DFT results

Task: estimate the r2SCAN+rVV10 result for a Cl atom (bonded to Ta; 4.2 Å above the adsorbate-free surface's top heavy atom) of intact adsorbed TaCl5 on bare, unpassivated (101) surface of the anatase polymorph of TiO₂ (coverage 0.86 per nm²).
Answer: internuclear distance of the chlorine-tantalum bond 2.30 Å